First-principles data

* ordered K0.25Rb0.25Li0.5I [Amm2]: r2SCAN mean distance from K to its 6 nearest neighbours 3.620 Å
* Cs2Rb3KAt6 [Cm]: HSE06 mean distance from K to its 6 nearest neighbours 3.731 Å, mean distance from Rb to its 6 nearest neighbours 3.817 Å